Computed values

When Zn substituting for Al (next to 9 Al and 3 Co) in MoCoAl10 (R-3) (10% Zn) is calculated with r²SCAN, the lattice constant a is 4.851 Å, the lattice constant c is 25.69 Å, the mean distance from the doped site to its 12 nearest neighbours is 2.723 Å and the change in volume per atom is -1.064 %.
When Ge-site Al (Al_Ge) in Sn2HfGeN4 (#8) (on 1 of 4 sublattice sites) is calculated with PBE, the computed widest gap near the Fermi level is 1.347 eV and the computed gap between filled and empty levels is 0.000 eV.
When Ti2Nb2CN3 (#47) is calculated with LDA, the density of states within about 0.4 eV of the Fermi level is 0.414 states/eV per atom.
We ran r²SCAN on neutral antisite As on the In sublattice (As_In) in ordered InSb0.25As0.75 (#215) (calculated in a cell of 32 atoms) and found that its computed widest gap near the Fermi level is 0.387 eV and its computed gap between filled and empty levels is 0.387 eV.
We ran PBE on a sheet of ordered GaSe0.5S0.5 (#186) (3 ML) and found that its computed band gap is 1.4 eV.
When Ag3TaS2Te2 (#35) is calculated with PET-OMat-S (machine-learned potential), the volume is 31 Å³ per atom.
When the neutral C self-interstitial (C_i) in Ti2CO (#166) (28-site supercell, all Δμ = 0 relative to the elemental phases) is calculated with PET-OMat-S (machine-learned potential), the formation energy is 4.4 eV.
When a neutral Os vacancy in OsPt4 (R-3m) (35-atom cell, Pt-rich) is calculated with r2SCAN+SOC (remark: doubtful: it includes the strain energy of another functional's geometry), the formation energy is 1.1 eV.
We ran PBE on a sheet of WMoO4 (Cm) (1 layer) and found that its hole mass (harmonic mean over directions) is 0.778 m_e.
When SeS (P4/mmm) is calculated with PBE, the lattice constant a is 2.697 Å, the lattice constant c is 2.750 Å, the density is 4.608 g/cm³, the mean distance to the nearest neighbour is 2.697 Å, the mean distance from S to its 6 nearest neighbours is 2.715 Å and the mean distance from Se to its 6 nearest neighbours is 2.715 Å. Experiment gives SeS (phase not stated) a density of 3.29 g/cm³.
We ran PBE+D3(BJ) on a sheet of ordered Hf0.5Zr0.5S2 (#10) (2 ML) (remark: doubtful) and found that its electron effective mass is 0.42 electron masses.
When Zn5Se2Te3 (R3m) is calculated with PBE, the computed smallest direct gap is 0.612 eV.